Simulation summary

revTPSS gives ordered Ga0.2Al0.8Sb (space group R3m) a theoretical band gap of 0.67 eV. Measurements on Ga0.2Al0.8Sb (alloy, F-43m) find a band gap of 1.49 eV (300 K, cast ingot, p-type 8.6e17 to 2.8e18 cm-3, optical).